DFT results

r2SCAN-D4/SMD//B3LYP-D4 gives the aqueous oxidation of the Si-Si bond of SiF3-SiH2CH3 (a cluster model of carbon-doped silicon) by HO2⁻ (3 additional explicit water molecules, 1 M etchant, stepwise oxidation, alternative to the lowest pathway found) (remark: this method missed its lab check; rough, as a constrained structure stands in for a saddle) a ΔG‡ at 25 °C (maximum rise in G from the reactants or any prior minimum) of 57.6 kJ/mol.
LC-ωPBE-D3(BJ)/SMD//B3LYP-D4 predicts that the reaction of HF with Ge(OH)–OGeOH (model compound for GeO) that cleaves the Ge–O linkage in aqueous solution (extra explicit waters: 3, etchant: 1 M, mechanism: associative, path: alternative to the lowest found) (remark: this method missed its lab check; rough, as a constrained structure stands in for a saddle) has a ΔG‡ at 25 °C (maximum rise in G from the reactants or any prior minimum) of 26.3 kJ/mol.
ωB97M-V/SMD//B3LYP-D4 gives the aqueous Zr(OH)F2-OZr(OH)3 + HF + H3O⁺ reaction (Zr–O cleavage, ZrO2 cluster model) (pathway with the new ligand coordinating to the metal first, 3 additional explicit waters, preformed etchant complex at 1 mol/L) (remark: this method missed its lab check; the metal has fewer neighbors than in many solids, so may react far more easily than its film; the metal may hold too few waters; ωB97M-V's barriers on metals are below measured ones; forms with a further bridge, which can be much lower, were left out) a ΔG‡ at 25 °C (maximum rise in G from the reactants or any prior minimum) of 54.9 kJ/mol and a common logarithm of the transition-state theory (TST) rate per bond per second with 1 molar pre-associated etchant at 25 °C of 3.2.
PBE0-D3(BJ)/SMD//B3LYP-D4 gives aqueous Si-C bond cleavage of SiF3-CH=CH2 by OH⁻ (cluster model of an as-deposited or plasma-treated low-k film) (associative attack at 1 molar etchant, with 3 more water molecules included explicitly) (remark: this method missed its lab check) a ΔG‡ at 25 °C (maximum rise in G from the reactants or any prior minimum) of 124.8 kJ/mol and a log10(k_Eyring/s⁻¹) per bond at 25 °C with 1 mol/L etchant of -9.1.
ωB97M-V/C-PCM//B3LYP-D4 gives the aqueous cleavage of the Si-N bond of Si(NH2)3-NH2 (a cluster model of silicon nitride) by HF2⁻ (4 further explicit waters, etchant at 1 mol/L, associative path) (remark: this method missed its lab check; ωB97M-V's Si-N barriers are far below those from measured etch rates) a ΔG‡ at 25 °C (maximum rise in G from the reactants or any prior minimum) of 51.3 kJ/mol and a log10(k_Eyring/s⁻¹) per bond at 25 °C with 1 mol/L etchant of 3.8.
PBE0-D3(BJ)/SMD//B3LYP-D4 gives the aqueous In–P oxidation reaction between H2O2 and the In(OH)2(H2O)–PH2 molecular cluster model of InP (stepwise oxidation mechanism, 4 additional explicit waters, etchant concentration 1 mol/L) (remark: this method missed its lab check; B3LYP-D4 and ωB97M-V disagree, so the saddle may be misplaced; the metal has fewer neighbors than in many solids, so may react far more easily than its film; the metal may hold too few waters; ωB97M-V's barriers on metals are below measured ones) a ΔG‡ at 25 °C (maximum rise in G from the reactants or any prior minimum) of 97.3 kJ/mol and a log10(k_Eyring/s⁻¹) per bond at 25 °C with 1 mol/L etchant of -4.3.
LC-ωPBE-D3(BJ)/SMD//B3LYP-D4 predicts that aqueous Ge-Si oxidation by CH3CO3H (SiGe cluster model: Ge(OH)F2-SiH3) (3 additional explicit water molecules, 1 M etchant, stepwise oxidation, alternative to the lowest pathway found) (remark: this method missed its lab check; rough, as a constrained structure stands in for a saddle; ωB97M-V's barriers for Ge and SiGe are far above those from measured etch rates) has a ΔG‡ at 25 °C (maximum rise in G from the reactants or any prior minimum) of 74.1 kJ/mol.
LC-ωPBE-D3(BJ)/SMD//B3LYP-D4 gives aqueous Si-Sn oxidation by CH3CO3H (SiGeSn cluster model: SiH3-SnH3) (extra explicit H2O: 3, etchant: 1 M, path: alternative to the lowest found, mechanism: one-step oxidation) (remark: this method missed its lab check) a ΔG‡ at 25 °C (maximum rise in G from the reactants or any prior minimum) of 122.1 kJ/mol.
LC-ωPBE-D3(BJ)/SMD//B3LYP-D4 gives the aqueous cleavage of the Si-O bond of SiF3-OSn(OH)3 (a cluster model of a silicate of Sn) by HF2⁻ (3 further explicit waters, etchant at 1 mol/L, associative path) (remark: this method missed its lab check; another path, with a much lower barrier, may be taken instead; the metal has fewer neighbors than in many solids, so may react far more easily than its film; the metal may hold too few waters; forms with a further bridge, which can be much lower, were left out) a ΔG‡ at 25 °C (maximum rise in G from the reactants or any prior minimum) of 30.7 kJ/mol and a log10(k_Eyring/s⁻¹) per bond at 25 °C with 1 mol/L etchant of 7.4.
PBE0-D3(BJ)/SMD//B3LYP-D4 gives the aqueous oxidation of the Si-Si bond of Si(SiH3)3-SiH3 (a cluster model of silicon) by H2O2 with HF (3 further explicit waters, etchant at 1 mol/L, its parts already together, multistep oxidation) (remark: this method missed its lab check) a ΔG‡ at 25 °C (maximum rise in G from the reactants or any prior minimum) of 115.2 kJ/mol and a common logarithm of the transition-state theory (TST) rate per bond per second with 1 molar pre-associated etchant at 25 °C of -7.4.
ωB97M-V/C-PCM//B3LYP-D4 predicts that the NH3-facilitated splitting of the Si–N linkage of Si(NH2)2(OH)-NH2 (a molecular model of silicon nitride) by water in aqueous media (extra explicit waters: 3, etchant: 1 M, mechanism: associative, path: alternative to the lowest found) (remark: this method missed its lab check; ωB97M-V's Si-N barriers are far below those from measured etch rates) has a ΔG‡ at 25 °C (maximum rise in G from the reactants or any prior minimum) of 73.3 kJ/mol.
LC-ωPBE-D3(BJ)/SMD//B3LYP-D4 gives the aqueous Si–Ge oxidation reaction between H2SO5 and the Si(GeH3)(OH)2–GeH3 molecular cluster model of SiGe (+3 explicit H2O, [preassociated etchant] = 1 M, stepwise oxidation) (remark: this method missed its lab check; ωB97M-V's barriers for Ge and SiGe are far above those from measured etch rates) a ΔG‡ at 25 °C (maximum rise in G from the reactants or any prior minimum) of 89.6 kJ/mol and a common logarithm of the transition-state theory (TST) rate per bond per second with 1 molar pre-associated etchant at 25 °C of -2.9.
LC-ωPBE-D3(BJ)/SMD//B3LYP-D4 predicts that Si-O bond breaking by HF2⁻(aq) in SiO2 modeled as a Si(OH)3-OSi(OSiH3)3 cluster (associative attack at 1 molar etchant, with 3 more water molecules included explicitly) (remark: this method missed its lab check) has a ΔG‡ at 25 °C (maximum rise in G from the reactants or any prior minimum) of 59.3 kJ/mol and a log10(k_Eyring/s⁻¹) per bond at 25 °C with 1 mol/L etchant of 2.4.
ωB97M-V/C-PCM//B3LYP-D4 predicts that Si–O scission in Si(OH)3-OH(aq) by F⁻(aq) (extra explicit waters: 6, etchant: 1 M, mechanism: associative, path: alternative to the lowest found) (remark: this method missed its lab check) has a ΔG‡ at 25 °C (maximum rise in G from the reactants or any prior minimum) of 65.3 kJ/mol.
LC-ωPBE-D3(BJ)/SMD//B3LYP-D4 predicts that the water-mediated scission of the Si–O bond in the silicon model cluster SiH(SiH3)2–OH in the aqueous phase (associative reaction in pure water with 3 more waters included explicitly) (remark: this method missed its lab check) has a ΔG‡ at 25 °C (maximum rise in G from the reactants or any prior minimum) of 97.4 kJ/mol and a log10 k (Eyring, per bond, k in s⁻¹, 25 °C, pure water) of -4.3.
r2SCAN-D4/SMD//B3LYP-D4 predicts that the aqueous cleavage of the Cd-Se bond of Cd(OH)(H2O)2-SeH (a cluster model of CdSe) by HBr (3 further explicit waters, etchant at 1 mol/L, its parts already together, a path on which the metal first binds the new group) (remark: this method missed its lab check; the metal has fewer neighbors than in many solids, so may react far more easily than its film; the metal may hold too few waters; ωB97M-V's barriers on metals are below measured ones) has a ΔG‡ at 25 °C (maximum rise in G from the reactants or any prior minimum) of 50.6 kJ/mol and a common logarithm of the transition-state theory (TST) rate per bond per second with 1 molar pre-associated etchant at 25 °C of 3.9.
LC-ωPBE-D3(BJ)/SMD//B3LYP-D4 predicts that aqueous cleavage of the Hf-O bond in Hf(OH)3-OY(OH)2(H2O) (cluster model of doped or mixed HfO2) by H2O2 with its O-O bond intact (pathway other than the lowest located, new ligand first coordinates at the metal center, 3 additional waters treated explicitly, 1 molar etchant) (remark: this method missed its lab check; the metal has fewer neighbors than in many solids, so may react far more easily than its film; the metal may hold too few waters; ωB97M-V's barriers on metals are below measured ones; forms with a further bridge, which can be much lower, were left out) has a ΔG‡ at 25 °C (maximum rise in G from the reactants or any prior minimum) of 67.6 kJ/mol.
ωB97M-V/C-PCM//B3LYP-D4 gives Ge(SiH3)3–OH + H2O (aqueous Ge–O cleavage, SiGe cluster model) (associative mechanism in pure water, 3 extra explicit H2O, alternative to the lowest-energy path found) (remark: this method missed its lab check) a ΔG‡ at 25 °C (maximum rise in G from the reactants or any prior minimum) of 110.8 kJ/mol.
PBE0-D3(BJ)/SMD//B3LYP-D4 predicts that the aqueous cleavage of the In-O bond of In(OH)2(H2O)-OSn(OH)3 (a cluster model of an oxide of In, Ga, Zn or Sn, such as IGZO or ITO) by water (microsolvated by 3 additional waters, hydrolysis in pure water) (remark: this method missed its lab check; the metal has fewer neighbors than in many solids, so may react far more easily than its film; the metal may hold too few waters; ωB97M-V's barriers on metals are below measured ones; forms with a further bridge, which can be much lower, were left out) has a ΔG‡ at 25 °C (maximum rise in G from the reactants or any prior minimum) of 42.5 kJ/mol and a log10 k (Eyring, per bond, k in s⁻¹, 25 °C, pure water) of 5.4.
LC-ωPBE-D3(BJ)/SMD//B3LYP-D4 predicts that Si–N bond cleavage in SiH(OH)2-NHSiH3 (a silicon nitride cluster model) by HF2⁻ with NH4⁺ in aqueous solution (associative alternative to the most favorable pathway found, 1 M etchant as a preformed complex, 3 added explicit waters) (remark: this method missed its lab check; ωB97M-V's Si-N barriers are far below those from measured etch rates) has a ΔG‡ at 25 °C (maximum rise in G from the reactants or any prior minimum) of 49.5 kJ/mol.
PBE0-D3(BJ)/SMD//B3LYP-D4 predicts that the reaction of H3PO4 with SiF3–N(CH3)SiH3 (model compound for SiCN) that cleaves the Si–N linkage in aqueous solution (associative attack at 1 molar etchant, with 3 more water molecules included explicitly) (remark: this method missed its lab check; rough, as its top isn't a saddle; ωB97M-V's Si-N barriers are far below those from measured etch rates) has a ΔG‡ at 25 °C (maximum rise in G from the reactants or any prior minimum) of 41.9 kJ/mol and a log10(k_Eyring/s⁻¹) per bond at 25 °C with 1 mol/L etchant of 5.4.
ωB97M-V/C-PCM//B3LYP-D4 gives the SiH3-SiH3/HF2⁻ etch reaction (silicon cluster model, Si-Si bond breaking, aqueous) (microsolvated with 1 extra H2O, 1 mol·L⁻¹ etchant, associative (via adduct)) (remark: this method missed its lab check; with so few waters the barrier may be far off) a ΔG‡ at 25 °C (maximum rise in G from the reactants or any prior minimum) of 94.0 kJ/mol and a log10(k_Eyring/s⁻¹) per bond at 25 °C with 1 mol/L etchant of -3.7.
ωB97M-V/C-PCM//B3LYP-D4 gives the oxidation of the Si-C linkage of the cluster Si(OSiH3)(OH)2-CH3, modelling a low-dielectric-constant organosilicate, by aqueous H2O2 in the presence of F⁻ (+3 explicit H2O, [preassociated etchant] = 1 M, stepwise oxidation) (remark: this method missed its lab check) a ΔG‡ at 25 °C (maximum rise in G from the reactants or any prior minimum) of 160.6 kJ/mol and a common logarithm of the transition-state theory (TST) rate per bond per second with 1 molar pre-associated etchant at 25 °C of -15.3.
r2SCAN-D4/SMD//B3LYP-D4 predicts that Si–H bond cleavage in Si(SiH3)3-H (Si cluster model) by H2O in aqueous solution (no extra explicit H2O, [etchant] = 1 M, direct route, no adduct) (remark: this method missed its lab check) has a ΔG‡ at 25 °C (maximum rise in G from the reactants or any prior minimum) of 177.0 kJ/mol and a log10 k (Eyring, per bond, k in s⁻¹, 25 °C, pure water) of -18.2.